Relaxed structures from a DFT study of a C vacancy near the interface of nitrided SiO2 on the polar faces of 4H-SiC

They can include metastable forms and reference structures, such as a clean host or a free molecule. Learned potentials proposed many of the starting structures, and made any amorphous part.

A periodic cell (C165H6N26O124Si244, charge +1, net moment 1 μB), relaxed in HSE06:
565
Lattice="10.6704 11.089 0 -11.524 11.089 0 -0.4669 -0.38 26.8402" pbc="T T T"
C -3.53 11.799 0.567
C 7.57 11.808 0.554
C 3.294 7.303 0.707
C 0.211 7.957 0.696
C -9.475 13.166 0.733
C 1.605 13.161 0.739
C 2.868 18.388 0.704
C -0.216 19.045 0.688
C -0.954 2.954 0.819
C -4.753 6.525 0.765
C -1.399 14.048 0.844
C -5.177 17.621 0.77
C 1.233 5.072 0.894
N -2.717 8.796 0.915
N 8.386 8.813 0.888
N -5.684 9.574 0.897
N 5.412 9.58 0.891
N -0.552 10.983 0.928
N 10.558 10.99 0.913
C 0.795 16.155 0.886
N -1.838 5.834 1.034
N -8.637 10.26 0.966
N 2.453 10.261 0.969
N -6.506 12.476 0.957
N 4.584 12.478 0.951
N -4.419 14.711 1.023
N 6.677 14.709 0.995
N -7.3 15.391 1.035
N 3.774 15.381 1
N -2.271 16.925 1.036
Si -6.064 7.861 1.302
Si 5.031 7.869 1.295
Si 1.996 8.561 1.349
Si -1.046 9.297 1.317
Si -3.988 10.014 1.278
Si 7.111 10.031 1.258
Si -1.794 12.233 1.335
Si 9.313 12.24 1.321
Si 1.574 19.648 1.343
Si -1.465 20.398 1.296
Si 0.779 3.345 1.444
Si -3.044 7.084 1.421
Si -6.949 10.765 1.386
Si 4.142 10.771 1.383
Si -9.933 11.428 1.374
Si 1.153 11.424 1.382
Si -4.833 12.997 1.376
Si 6.262 13.005 1.366
Si -7.748 13.689 1.392
Si 3.336 13.688 1.386
Si 2.526 16.614 1.443
Si -3.464 18.195 1.39
Si -2.312 4.147 1.451
Si 2.962 5.533 1.458
Si -0.15 6.26 1.486
Si 0.341 14.432 1.452
Si -2.751 15.249 1.472
Si -5.655 15.887 1.482
Si 5.423 15.877 1.455
Si -0.577 17.348 1.477
C -6.099 7.779 3.215
C 4.999 7.785 3.211
C 1.997 8.505 3.245
C -0.967 9.246 3.228
C -3.964 10.034 3.205
C 7.135 10.056 3.185
C -1.842 12.235 3.237
C 9.266 12.237 3.224
C 1.571 19.593 3.24
C -1.384 20.352 3.208
C 0.759 3.344 3.31
C -2.258 4.097 3.316
C 2.901 5.576 3.325
C -0.109 6.296 3.337
C -3.112 7.063 3.295
C -6.949 10.739 3.27
C 4.144 10.743 3.267
C -9.934 11.482 3.263
C 1.152 11.476 3.27
C -4.808 12.95 3.266
C 6.287 12.959 3.256
C -7.795 13.692 3.285
C 3.286 13.689 3.279
C 0.315 14.435 3.32
C 5.434 15.926 3.319
C 2.459 16.66 3.31
C -0.541 17.386 3.329
C -3.526 18.209 3.26
C -2.702 15.21 3.368
C -5.631 15.94 3.378
Si 6.697 8.338 3.842
Si 8.846 10.504 3.845
Si 0.308 1.616 3.894
Si 2.465 3.837 3.93
Si -0.542 4.568 3.934
Si -3.535 5.335 3.934
Si 4.6 6.078 3.932
Si 1.601 6.795 3.925
Si -1.402 7.543 3.918
Si -4.394 8.3 3.874
Si -7.383 9.009 3.876
Si 3.712 9.015 3.874
Si 0.725 9.745 3.887
Si -2.257 10.49 3.861
Si -5.243 11.228 3.895
Si 5.851 11.247 3.884
Si -8.228 11.965 3.907
Si 2.861 11.967 3.905
Si -0.127 12.7 3.901
Si -3.12 13.447 3.909
Si 7.985 13.452 3.899
Si -6.083 14.18 3.921
Si 5.001 14.188 3.91
Si 2.027 14.927 3.927
Si -0.976 15.666 3.943
Si -3.931 16.523 3.938
Si 4.16 17.158 3.918
Si 1.171 17.884 3.917
Si -1.81 18.659 3.887
Si 0.308 20.842 3.877
C 6.689 8.298 5.747
C 0.304 1.61 5.784
C 2.459 3.833 5.811
C -0.542 4.57 5.811
C -3.538 5.324 5.812
C 4.649 6.044 5.816
C 1.612 6.787 5.812
C -1.4 7.534 5.802
C -4.4 8.276 5.78
C -7.389 8.997 5.781
C 3.718 8.998 5.78
C 0.731 9.735 5.783
C -2.26 10.471 5.765
C 8.839 10.486 5.751
C -5.251 11.208 5.794
C 5.849 11.232 5.782
C -8.234 11.955 5.798
C 2.862 11.962 5.796
C -0.133 12.697 5.79
C -3.129 13.409 5.795
C 7.986 13.444 5.789
C -6.092 14.144 5.803
C 4.999 14.186 5.796
C 2.001 14.928 5.808
C -1.039 15.67 5.82
C 4.151 17.15 5.802
C 1.153 17.875 5.805
C -1.82 18.637 5.771
C 0.304 20.826 5.773
Si -3.531 18.19 6.333
Si 0.739 3.336 6.415
Si -2.261 4.086 6.41
Si 2.899 5.552 6.431
Si -0.116 6.301 6.417
Si -3.113 7.046 6.425
Si -6.102 7.779 6.424
Si 5.004 7.785 6.427
Si 2.014 8.513 6.43
Si -0.974 9.252 6.419
Si -3.967 9.985 6.416
Si 7.134 10.016 6.402
Si -6.96 10.717 6.421
Si 4.143 10.729 6.415
Si -9.944 11.458 6.402
Si 1.156 11.457 6.405
Si -1.828 12.178 6.408
Si 9.265 12.206 6.394
Si -4.826 12.911 6.436
Si 6.279 12.954 6.419
Si -7.808 13.674 6.426
Si 3.294 13.691 6.417
Si 0.289 14.421 6.421
Si 5.426 15.913 6.427
Si 2.447 16.652 6.421
Si -0.56 17.397 6.416
Si 1.579 19.599 6.426
Si -1.401 20.364 6.407
Si -2.729 15.094 6.458
Si -5.678 15.819 6.487
C -3.555 18.09 8.238
C -1.408 1.101 8.269
C 0.739 3.333 8.293
C -2.269 4.087 8.28
C -5.25 4.819 8.312
C 2.885 5.557 8.301
C -0.129 6.306 8.29
C -3.114 7.041 8.315
C -6.105 7.773 8.313
C 4.996 7.774 8.309
C -9.094 8.506 8.32
C 2.009 8.509 8.324
C -0.976 9.256 8.31
C -3.97 9.987 8.306
C 7.126 9.989 8.289
C -6.96 10.718 8.315
C 4.14 10.725 8.309
C -9.942 11.447 8.279
C 1.157 11.451 8.282
C -1.836 12.185 8.28
C -4.82 12.938 8.318
C 6.279 12.949 8.305
C -7.792 13.683 8.298
C 3.304 13.692 8.291
C 0.302 14.424 8.294
C -2.712 15.169 8.3
C -5.675 15.891 8.341
C 2.449 16.649 8.296
C -0.565 17.395 8.284
C -1.407 20.343 8.294
Si -1.005 2.835 8.864
Si -3.965 3.591 8.935
Si 1.164 5.093 8.892
Si -1.827 5.801 8.934
Si -4.823 6.542 8.946
Si -2.683 8.766 8.944
Si 5.419 9.494 8.943
Si -11.643 10.98 8.932
Si -0.54 10.976 8.941
Si -3.538 11.704 8.944
Si 7.56 11.716 8.929
Si -6.532 12.442 8.949
Si 4.57 12.454 8.938
Si -9.494 13.159 8.891
Si 1.609 13.163 8.888
Si -1.426 13.911 8.873
Si 0.737 16.184 8.89
Si -2.255 16.887 8.923
Si -5.257 17.627 8.936
Si -0.135 19.107 8.949
Si -3.115 19.851 8.906
Si -7.809 7.275 8.958
Si 3.289 7.277 8.96
Si 0.294 8.018 8.955
Si -5.677 9.487 8.951
Si -8.67 10.229 8.957
Si 2.431 10.233 8.956
Si -4.4 14.659 8.964
Si -7.394 15.402 8.964
Si 3.718 15.414 8.95
C -1.013 2.83 10.71
C 1.167 5.104 10.749
C -9.48 13.149 10.747
C 1.618 13.153 10.744
C -1.442 13.919 10.714
C 0.736 16.194 10.746
C -3.958 3.594 10.826
C -1.824 5.797 10.832
C -4.822 6.541 10.838
C -2.682 8.775 10.833
C -5.684 9.478 10.847
C 5.412 9.48 10.837
C -11.636 10.985 10.831
C -0.535 10.988 10.84
C -3.537 11.716 10.834
C 7.561 11.716 10.821
C -6.534 12.448 10.837
C 4.565 12.452 10.829
C -4.388 14.676 10.841
C -2.257 16.885 10.819
C -5.247 17.627 10.826
C -3.114 19.852 10.802
C -7.819 7.266 10.86
C 3.281 7.265 10.86
C 0.28 8.014 10.859
C -8.676 10.223 10.863
C 2.423 10.226 10.863
C -7.38 15.41 10.862
C 3.719 15.415 10.854
C -0.15 19.101 10.851
Si 0.731 3.33 11.141
Si 0.306 14.421 11.141
Si -1.389 1.139 11.43
Si -2.231 4.06 11.435
Si -3.107 7.043 11.435
Si 7.118 9.993 11.439
Si -1.816 12.226 11.439
Si -4.827 12.951 11.448
Si 6.272 12.959 11.435
Si -2.66 15.148 11.438
Si -3.536 18.13 11.428
Si -5.232 4.818 11.478
Si 2.842 5.537 11.494
Si -0.121 6.272 11.49
Si -6.112 7.745 11.493
Si 4.986 7.747 11.487
Si -9.115 8.49 11.483
Si 1.984 8.492 11.485
Si -0.979 9.277 11.477
Si -3.979 9.992 11.457
Si -6.96 10.718 11.464
Si 4.139 10.724 11.458
Si -9.937 11.477 11.502
Si 1.163 11.481 11.504
Si -7.824 13.681 11.467
Si 3.278 13.687 11.46
Si -5.661 15.905 11.48
Si 2.417 16.626 11.489
Si -0.551 17.362 11.484
Si -1.41 20.363 11.462
C 0.732 3.326 12.863
C 0.304 14.414 12.862
C -1.371 1.167 13.324
C -2.194 4.046 13.35
C -3.099 7.056 13.296
C -3.99 10.005 13.339
C 7.109 10.005 13.323
C 4.136 10.708 13.344
C -1.798 12.257 13.332
C -4.843 12.969 13.311
C 6.256 12.971 13.3
C -3.527 18.145 13.287
C -5.192 4.829 13.389
C 2.823 5.498 13.426
C -0.129 6.248 13.439
C -6.132 7.716 13.411
C 4.968 7.717 13.404
C -9.134 8.479 13.363
C 1.967 8.48 13.366
C -0.986 9.311 13.382
C -6.963 10.707 13.35
C -7.839 13.697 13.369
C 3.26 13.699 13.365
C -2.622 15.136 13.35
C -5.62 15.918 13.388
C 2.394 16.587 13.423
C -0.56 17.337 13.432
C -1.418 20.397 13.368
C -9.936 11.502 13.484
C 1.165 11.503 13.486
Si 0.355 1.837 13.884
Si -2.692 2.354 13.916
Si 2.207 3.732 13.881
Si -0.375 4.379 13.892
Si -3.431 5.329 13.919
Si -7.419 8.976 13.924
Si 3.682 8.979 13.921
Si -2.297 10.551 13.944
Si 8.8 10.551 13.932
Si -5.272 11.246 13.947
Si 5.828 11.248 13.935
Si -0.07 12.926 13.887
Si -3.119 13.444 13.921
Si 1.782 14.821 13.877
Si -0.802 15.468 13.891
Si -3.861 16.419 13.916
Si -1.85 18.67 13.947
Si -1.42 7.581 13.954
Si -4.4 8.259 13.967
Si 6.699 8.262 13.956
Si -8.193 11.973 14.002
Si 2.908 11.975 13.999
Si -6.106 14.214 13.989
Si 4.994 14.214 13.986
Si -6.548 5.956 14.052
Si 4.55 5.959 14.052
Si 1.565 6.729 14.081
Si -10.385 9.739 14.057
Si 0.718 9.74 14.063
Si 1.135 17.818 14.078
C 0.73 3.294 15.175
C 0.306 14.386 15.174
H -4.387 8.253 15.446
H 6.714 8.26 15.435
O -3.131 5.454 15.529
O -7.621 8.936 15.543
O 3.486 8.935 15.541
O -3.567 16.549 15.525
O -2.707 2.185 15.553
O -2.552 10.741 15.575
O 8.546 10.735 15.563
O -7.885 12.058 15.623
O 3.217 12.058 15.619
O -3.136 13.28 15.558
O 4.552 5.674 15.689
N -1.589 7.78 15.665
N -5.226 11.503 15.685
N 5.873 11.5 15.675
N -6.153 14.195 15.747
N 4.95 14.193 15.745
O 4.119 16.757 15.688
N -2.024 18.871 15.657
N 0.739 9.424 15.805
N 0.301 20.515 15.799
N 1.633 6.793 15.856
N 1.197 17.885 15.853
Si -3.605 11.847 16.188
Si 7.494 11.841 16.18
H 0.714 3.265 16.262
Si -8.978 8.438 16.279
Si 2.132 8.435 16.281
Si -6.471 12.557 16.288
Si 4.632 12.555 16.283
H 0.291 14.359 16.261
Si -2.102 6.322 16.425
Si -2.538 17.416 16.423
O -0.731 5.447 16.689
Si -0.613 8.777 16.692
Si -6.509 15.586 16.731
Si 4.591 15.584 16.731
O -1.168 16.539 16.686
Si -1.052 19.871 16.687
Si 0.613 6.258 17.175
Si 0.177 17.351 17.172
O -4.97 5.184 17.701
O -2.867 6.768 17.745
O 0.033 7.684 17.713
O -5.397 16.268 17.704
O -3.306 17.866 17.74
O -0.406 18.777 17.709
O -8.527 8.441 17.806
O 2.586 8.433 17.807
O -1.301 9.703 17.823
O -3.612 11.965 17.765
O 7.485 11.951 17.757
O -7.596 15.023 17.836
O 3.506 15.018 17.836
O -1.74 20.794 17.82
O -6.623 12.61 17.901
O 4.478 12.604 17.897
Si -4.214 6.352 18.519
Si -4.645 17.438 18.522
O 1.156 5.66 18.604
O 0.721 16.753 18.6
O -5.125 7.679 18.693
O 5.96 7.669 18.705
Si 3.57 13.67 18.747
O 0.281 0.665 18.828
O -0.16 11.762 18.839
Si -7.527 13.677 18.751
O 2.085 13.075 18.94
O -9.01 13.081 18.954
Si -1.083 10.479 19.22
Si -1.507 21.57 19.214
Si -8.635 8.861 19.345
Si 2.46 8.861 19.343
O -5.079 10.344 19.304
O 6.029 10.334 19.308
Si -3.905 11.467 19.263
Si 7.194 11.464 19.26
O -9.027 10.427 19.376
O 2.055 10.424 19.359
Si -9.802 11.837 19.566
Si 1.29 11.837 19.561
Si -5.564 8.844 19.731
Si 5.529 8.84 19.739
O -2.535 10.814 19.766
O 8.573 10.834 19.77
O -3.652 5.813 19.927
O -4.075 16.894 19.924
Si 0.683 6.381 20.022
O -7.154 8.772 19.967
O 3.938 8.785 19.974
Si 0.254 17.471 20.021
O -0.951 6.205 20.121
O 1.423 7.844 20.074
O -4.102 12.807 20.138
O 6.983 12.808 20.126
O -1.381 17.3 20.124
O 0.998 18.932 20.076
O -6.906 13.874 20.221
O 4.179 13.864 20.221
O -0.378 9.839 20.571
O -0.802 20.923 20.563
Si -2.29 5.507 20.745
Si -2.716 16.597 20.748
O -2.178 3.879 20.841
O -2.595 14.97 20.852
O -4.885 8.478 21.141
O 6.199 8.47 21.153
O -10.101 11.971 21.165
O 1.005 11.971 21.163
Si -3.187 2.701 21.322
Si -3.606 13.792 21.333
O 1.197 5.68 21.395
O 0.767 16.764 21.392
Si -6.395 13.704 21.74
Si 4.694 13.696 21.739
Si -10.886 10.7 21.828
Si 0.216 10.706 21.831
O -4.977 14.476 21.881
O 6.112 14.468 21.877
O -2.524 6.1 22.221
O -3.466 10.416 22.171
O 7.62 10.414 22.161
O -6.078 12.171 22.179
O 5.008 12.162 22.175
O -2.959 17.195 22.221
O -2.465 1.837 22.49
Si -4.474 9.211 22.502
Si 6.614 9.211 22.507
O -2.89 12.931 22.506
O -0.567 0.077 22.771
O -9.837 9.94 22.805
O 1.263 9.944 22.808
O -0.986 11.179 22.777
O -7.527 14.219 22.755
O 3.565 14.208 22.76
Si 1.302 5.788 22.998
Si -2.545 11.431 23.008
Si 8.545 11.427 22.997
Si 0.869 16.873 22.995
O -5.749 9.824 23.273
O 5.344 9.825 23.286
O -3.749 8.145 23.427
O 7.347 8.151 23.434
O 1.839 4.372 23.528
Si -3.358 6.595 23.488
O 2.359 6.915 23.464
O 1.416 15.463 23.528
Si -3.79 17.69 23.49
O 1.911 18.012 23.462
Si -6.227 11.332 23.552
Si 4.867 11.335 23.557
O -4.691 5.7 23.69
O -5.125 16.798 23.694
O -0.518 17.2 23.749
O -0.078 6.131 23.756
O -7.785 11.305 23.89
O 3.31 11.307 23.907
Si 3.191 3.672 24.03
Si 2.762 14.757 24.035
Si -9.058 10.369 24.164
Si 2.036 10.371 24.171
O -2.893 11.121 24.578
O 8.196 11.12 24.566
O -6.513 7.321 24.689
O 4.588 7.328 24.721
O 4.191 4.695 24.782
Si -5.803 5.869 24.837
Si 5.291 5.87 24.845
O -2.448 6.537 24.804
Si -8.107 7.53 24.797
Si 2.99 7.531 24.805
O -5.376 11.963 24.801
O 5.723 11.979 24.795
O 3.771 15.777 24.782
O -2.88 17.627 24.806
O -8.542 9.059 24.933
O 2.547 9.058 24.938
Si -0.961 6.062 25.107
O -9.998 11.24 25.142
O 1.088 11.24 25.144
O -8.864 13.644 25.075
O 2.214 13.645 25.078
Si -1.394 17.145 25.103
O -0.034 2.179 25.237
O -0.483 13.264 25.258
O -2.805 2.38 25.367
O -3.25 13.465 25.388
O -1.097 4.486 25.497
Si -3.914 11.961 25.526
Si 7.187 11.973 25.515
O -1.544 15.572 25.501
Si 1.444 1.671 25.692
Si 1.002 12.758 25.699
Si -1.345 2.927 25.841
Si -1.792 14.016 25.859
O 2.538 6.722 26.149
O -0.295 7.154 26.145
O 2.12 17.812 26.143
O -0.719 18.234 26.139
O -4.99 5.881 26.227
O -5.421 16.943 26.237
H 0.811 4.702 26.644
H 0.366 15.773 26.637
